| Crystal | System | Functional | Remark | ¹⁷O QCC (C_Q) [MHz] | EFG tensor asymmetry |
|---|---|---|---|---|---|
| low-density amorphous InGaZnO₄ (4.75 g/cm³) | O atom (bonded to 2 Ga and 2 Zn; 3.78 Å from the defect) at interstitial H (charge +1; as a hydroxyl; nearest metals Ga at 2.4 Å, Ga at 2.6 Å, Zn at 2.7 Å, Zn at 2.9 Å and In at 3.2 Å) | DFT-r2SCAN | such values missed their lab check; a learned potential made the glass | -3.09 | 0.20 |